HSE06 run on zinc-blende boron nitride, Ti on the B site (Ti_B), charge 0, spin 1/2, about D2d symmetry, nucleus: B with 4 N at 1.55 to 1.57 Å, 4.44 Å from the atom with the most spin, mean of 8 alike finished: quadrupole coupling eQVzz/h of ¹¹B = -0.11 MHz, net spin on the atom (in its Voronoi cell) = 0.000 electrons
PBEsol on HSE06 geometries run on periclase (magnesium oxide), complex formed by Ti on the Mg site and B on the Mg site (Ti_Mg–B_Mg), charge -1, spin 1, about Cs symmetry, nucleus: B with 1 O at 1.35 Å, 1 Ti at 2.17 Å and 2 Mg at 2.51 Å, part of the defect, 2.17 Å from the atom with the most spin (remark: the sign means little, as η is near 1) finished: quadrupole coupling eQVzz/h of ¹¹B = -2.56 MHz